Computed values

Sr3PtAl2InPb2 (Amm2); r2SCAN; density: 7.153 g/cc; average nearest-neighbor distance: 2.981 angstrom; a-axis lattice constant: 4.632 angstrom; b-axis length: 13.27 angstrom; unit-cell edge length c: 7.861 angstrom; Pb-site bond length averaged over the 9 nearest neighbours: 3.259 angstrom
Nb2 Ni1 Sb1 (P2₁/m), constrained to the Nb₂NiAs lattice; PBEsol; density of states within about 0.2 eV of the Fermi energy: 0.616 states/eV per atom; modulus of rigidity (Hill average): 73.39 GPa; polycrystalline Young's modulus (Hill): 203.0 GPa; isotropic Poisson ratio (VRH): 0.383; longitudinal sound speed in the polycrystalline material: 6.194 km s⁻¹; shear sound speed (polycrystalline): 2.698 km s⁻¹
C7 Ge5 (Cm), biaxially strained by -2.4% in the (001) plane; LDA; density of states within about 0.4 eV of the Fermi energy: 0.170 states/eV per atom; direction-averaged in-plane stress σip (positive for tension): -10.07 GPa
Fe3Al2 (Fdd2), -0.8% biaxial strain in the (010) plane; r2SCAN (remark: doubtful: the average over energy may be far from the value at the Fermi level itself, and can even change the other way); density of states within about 0.2 eV of the Fermi energy: 0.525 states/eV per atom
Co2 Fe2 In1 (R-3m); HSE06 (remark: doubtful: it includes the strain energy of another functional's geometry); formation energy per atom: -0.07 eV/atom
Cs1 O4 Rb2 Rh1 (I-4m2), -1% [001] uniaxial strain; PBEsol; magnetization M: 0.25 μ_B/atom
Sr₂CN₂H₂ (P-3m1); HSE06; theoretical smallest valence-to-conduction band gap at the same k-point: 4.787 eV; hole effective mass mh* harmonically averaged over directions: 1.275 m_e
Cu3Au-type TiPt₃, -1% [001] uniaxial strain; rMS-RPBEl; density of states within about 0.2 eV of the Fermi energy: 0.359 states/eV per atom; average Fermi velocity: 2.898 10⁵ m/s; strain energy: 1.052 meV per atom; σ_uniaxial (tensile > 0): -2.346 GPa
As1 K1 Se3 (Immm); mBEEF (remark: doubtful: it includes the strain energy of another functional's geometry); formation energy per atom: -0.49 eV/atom
Ta2 Ti1 W8 (C2/m); r2SCAN; density of states within about 0.4 eV of the Fermi energy: 0.528 states/eV per atom; modulus of rigidity (Hill average): 107.2 GPa; polycrystalline Young's modulus (Hill): 284.4 GPa; isotropic Poisson ratio (VRH): 0.326; longitudinal sound speed in the polycrystalline material: 4.869 km s⁻¹; shear sound speed (polycrystalline): 2.473 km s⁻¹
NpPt2Ge2 (I4/mmm); PBEsol (remark: not the ground state); formation energy per atom: -0.38 eV/atom
vacancy-ordered double perovskite Rb₂SeBr₆, 8 GPa; TASK; theoretical E_gap: 1.83 eV